[r²SCAN+rVV10] aluminum (111) surface, bare before adsorption, with 1.2 × 10¹⁴ Br atoms/cm² adsorbed, removal of one surface atom as AlBr(g), surface unit cell of 0.83 nm² (remark: not checked against measurements; an upper bound): removal energy at the easiest site found, with any ligands taken from the surface = 2.78 eV
[RPBE//r²SCAN+rVV10] F-covered NiAl(110) at a coverage of 26.0 F atoms/nm², starting from the clean surface, removal of one surface atom as Ni(g), surface unit cell of 0.92 nm² (remark: not checked against measurements; a rebuilt layer, which a real surface needn't reach; an upper bound): removal energy at the easiest site found, with any ligands taken from the surface = 4.15 eV
[rev-vdW-DF2//r²SCAN+rVV10] ruthenium (0001) surface, bare before adsorption, with 15.9 × 10¹⁴ Br atoms/cm² adsorbed, removal of one surface atom as RuBr4(g), surface unit cell of 0.76 nm² (remark: not checked against measurements; a rebuilt layer, which a real surface needn't reach; an upper bound; r2SCAN+rVV10's magnetism here may be an artefact): removal energy at the easiest site found, with any ligands taken from the surface = 2.23 eV
[HSE06//r²SCAN+rVV10] fluorinated rutile SnO2(110), with 4.7 terminal F and 4.7 bridging F per nm², after adsorbing 1.6 HF per nm², removal of one surface atom as SnF4(g), 1.29 nm² cell (remark: not checked against measurements; an upper bound; sensitive to the slab's thickness): removal energy at the easiest site found, with any ligands taken from the surface = 3.10 eV
[r²SCAN+rVV10] Ir(111), with a quarter layer of O in fcc hollows (2×2), removal of one surface atom as Ir(g), surface unit cell of 1.02 nm² (remark: not checked against measurements; an upper bound): removal energy at the easiest site found, with any ligands taken from the surface = 8.62 eV
[RPBE//r²SCAN+rVV10] Si0.5Ge0.5(100), with OH on each dimer's Si and H on its Ge, on alternate sides of the row, after replacing 0.8 OH per nm² by Cl, removal of one surface atom as GeCl(g), 1.23 nm² cell (remark: not checked against measurements; an upper bound; one random arrangement of the alloy): removal energy at the easiest site found, with any ligands taken from the surface = 4.15 eV
[HSE06//r²SCAN+rVV10] initially bare rutile TiO2(110), after adsorbing 7.8 HBr per nm², removal of one surface atom as H2O(g), 1.15 nm² cell (remark: not checked against measurements; an upper bound; sensitive to the slab's thickness): removal energy at the easiest site found, with any ligands taken from the surface = 0.66 eV
[r²SCAN+rVV10] clean Ag(100) surface, removal of one surface atom as Ag(g), surface unit cell of 1.33 nm² (remark: not checked against measurements; an upper bound): removal energy at the easiest site found, with any ligands taken from the surface = 3.69 eV
[RPBE//r²SCAN+rVV10] platinum (110) surface, bare before adsorption, with 1.1 × 10¹⁴ Cl atoms/cm² adsorbed, removal of one surface atom as Pt(g), surface unit cell of 0.87 nm² (remark: not checked against measurements; an upper bound; its electronic state is in doubt; r2SCAN+rVV10's magnetism here may be an artefact): removal energy at the easiest site found, with any ligands taken from the surface = 4.63 eV
[HSE06//r²SCAN+rVV10] mixed H/I-terminated Ge(111), made from the one-H-per-top-Ge-atom surface by replacing 2.4 H per nm² with I, removal of one surface atom as GeI2(g), surface unit cell of 1.25 nm² (remark: not checked against measurements; an upper bound): removal energy at the easiest site found, with any ligands taken from the surface = 5.00 eV
[RPBE//r²SCAN+rVV10] TiN(111), with a full layer of O in the places of the next N, after adsorbing 19.4 Cl per nm², removal of one surface atom as TiCl4(g), surface unit cell of 0.93 nm² (remark: not checked against measurements; a rebuilt layer, which a real surface needn't reach; an upper bound): removal energy at the easiest site found, with any ligands taken from the surface = -0.06 eV
[rev-vdW-DF2//r²SCAN+rVV10] initially clean bixbyite In2O3(111) with 13.5 adsorbed H atoms per nm², removal of one surface atom as H2O(g), surface unit cell of 1.78 nm² (remark: not checked against measurements; a rebuilt layer, which a real surface needn't reach; an upper bound; electrons probably enter the slab's conduction band, so it's sensitive to the cell and method): removal energy at the easiest site found, with any ligands taken from the surface = 1.12 eV
[r²SCAN+rVV10] rearranged OH-terminated amorphous InGaZnO4 with 5.2 OH/nm² replaced by Cl, removal of one surface atom as ZnCl2(g), surface unit cell of 1.16 nm² (remark: not checked against measurements; a rebuilt layer, which a real surface needn't reach; an upper bound; one patch of a glass that a learned potential made): removal energy at the easiest site found, with any ligands taken from the surface = 3.93 eV
[RPBE//r²SCAN+rVV10] initially bare MgO(100), after adsorbing 11.4 HCl per nm², removal of one surface atom as H2O(g), 1.41 nm² cell (remark: not checked against measurements; a rebuilt layer, which a real surface needn't reach; an upper bound): removal energy at the easiest site found, with any ligands taken from the surface = 0.34 eV
[r²SCAN+rVV10] initially clean β-Si3N4(10-10) with 4.5 N/nm² replaced by Cl (3 Cl per N), removal of one surface atom as SiCl4(g), surface unit cell of 1.32 nm² (remark: not checked against measurements; a rebuilt layer, which a real surface needn't reach; an upper bound): removal energy at the easiest site found, with any ligands taken from the surface = 5.25 eV
[r²SCAN+rVV10] copper (111) surface, bare before adsorption, with 6.1 × 10¹⁴ Br atoms/cm² adsorbed, removal of one surface atom as Cu(g), surface unit cell of 0.66 nm² (remark: not checked against measurements; an upper bound): removal energy at the easiest site found, with any ligands taken from the surface = 4.68 eV
[rev-vdW-DF2//r²SCAN+rVV10] rearranged form of amorphous Al2O3 with OH, after replacing 3.6 OH per nm² by Cl, removal of one surface atom as AlCl3(g), 1.11 nm² cell (remark: not checked against measurements; a rebuilt layer, which a real surface needn't reach; an upper bound; one patch of a glass that a learned potential made): removal energy at the easiest site found, with any ligands taken from the surface = 4.96 eV
[r²SCAN+rVV10] HF-dosed hydroxylated m-HfO2(001), 7.6 bridging OH/nm² before dosing and 3.8 HF/nm² adsorbed, removal of one surface atom as HfF4(g), surface unit cell of 1.05 nm² (remark: not checked against measurements; an upper bound): removal energy at the easiest site found, with any ligands taken from the surface = 6.55 eV
[rev-vdW-DF2//r²SCAN+rVV10] molybdenum (100) surface, bare before adsorption, with 20.2 × 10¹⁴ Cl atoms/cm² adsorbed, removal of one surface atom as MoCl5(g), surface unit cell of 0.79 nm² (remark: not checked against measurements; a rebuilt layer, which a real surface needn't reach; an upper bound; its electronic state is in doubt; r2SCAN+rVV10's magnetism here may be an artefact): removal energy at the easiest site found, with any ligands taken from the surface = 2.63 eV
[rev-vdW-DF2//r²SCAN+rVV10] w-ZnO(10-10) (wurtzite) following HCl adsorption on the clean surface to θ = 4.5 nm⁻², removal of one surface atom as ZnCl2(g), surface unit cell of 1.34 nm² (remark: not checked against measurements; an upper bound): removal energy at the easiest site found, with any ligands taken from the surface = 3.04 eV
[r²SCAN+rVV10] initially adsorbate-free β-Ga2O3(010) surface in a rearranged configuration, with O atoms replaced at an areal density of 5.1 nm⁻², each by 2 F, removal of one surface atom as GaF3(g), surface unit cell of 1.37 nm² (remark: not checked against measurements; a rebuilt layer, which a real surface needn't reach; an upper bound): removal energy at the easiest site found, with any ligands taken from the surface = 5.07 eV
[r²SCAN+rVV10] (0001)-oriented 4H-SiC bearing a single OH on every first-layer Si, following ligand exchange of OH for F at an areal density of 6.1 × 10¹⁴ cm⁻², removal of one surface atom as CF4(g), surface unit cell of 0.98 nm² (remark: not checked against measurements; an upper bound; on the hexagonally stacked one of this polytype's two terraces; the starting surface has a lower form): removal energy at the easiest site found, with any ligands taken from the surface = 16.84 eV
[HSE06//r²SCAN+rVV10] α-cristobalite SiO2(101) precovered with 4.9 F/nm², with a further 3.7 HF/nm² adsorbed, removal of one surface atom as SiF4(g), surface unit cell of 1.63 nm² (remark: not checked against measurements; a rebuilt layer, which a real surface needn't reach; an upper bound): removal energy at the easiest site found, with any ligands taken from the surface = 1.72 eV
[r²SCAN+rVV10] Si(111):Cl with one Cl on every top-layer Si atom, plus 5.2 adsorbed Cl per nm², removal of one surface atom as SiCl2(g), surface unit cell of 1.15 nm² (remark: not checked against measurements; a rebuilt layer, which a real surface needn't reach; an upper bound): removal energy at the easiest site found, with any ligands taken from the surface = 3.16 eV
[r²SCAN+rVV10] originally bare GaN(10-10) in which 2.0 N per nm² were replaced by 3 Cl apiece, removal of one surface atom as GaCl3(g), surface unit cell of 0.99 nm² (remark: not checked against measurements; an upper bound): removal energy at the easiest site found, with any ligands taken from the surface = 5.00 eV
[RPBE//r²SCAN+rVV10] fluorinated monoclinic ZrO2(001), with 7.5 bridging F per nm², after adsorbing 3.7 HF per nm², removal of one surface atom as ZrF4(g), surface unit cell of 1.07 nm² (remark: not checked against measurements; an upper bound): removal energy at the easiest site found, with any ligands taken from the surface = 2.19 eV
[HSE06//r²SCAN+rVV10] AlN(10-10) (initially clean) + 3.2 HBr(ads) per nm², removal of one surface atom as AlBr3(g), surface unit cell of 0.93 nm² (remark: not checked against measurements; an upper bound): removal energy at the easiest site found, with any ligands taken from the surface = 6.88 eV
[RPBE//r²SCAN+rVV10] H-covered RuAl(110) at a coverage of 12.0 H atoms/nm², starting from the clean surface, removal of one surface atom as AlH3(g), surface unit cell of 1.00 nm² (remark: not checked against measurements; an upper bound; r2SCAN+rVV10's magnetism here may be an artefact): removal energy at the easiest site found, with any ligands taken from the surface = 5.46 eV
[rev-vdW-DF2//r²SCAN+rVV10] hydroxylated (0001) face of hexagonal-phase La2O3 in a rearranged configuration with OH, after adsorbing 6.7 molecules of HCl per square nanometer, removal of one surface atom as LaCl3(g), surface unit cell of 1.20 nm² (remark: not checked against measurements; a rebuilt layer, which a real surface needn't reach; an upper bound): removal energy at the easiest site found, with any ligands taken from the surface = 4.86 eV
[RPBE//r²SCAN+rVV10] monolayer MoS2, after replacing 0.7 S per nm² by 2 O each, removal of one surface atom as SO(g), 1.40 nm² cell (remark: not checked against measurements; an upper bound): removal energy at the easiest site found, with any ligands taken from the surface = 2.67 eV
[RPBE//r²SCAN+rVV10] initially bare CoSi2(111), ending in a Si-Co-Si trilayer, after adsorbing 24.6 F per nm², removal of one surface atom as CoF3(g), surface unit cell of 1.10 nm² (remark: not checked against measurements; a rebuilt layer, which a real surface needn't reach; an upper bound): removal energy at the easiest site found, with any ligands taken from the surface = 5.93 eV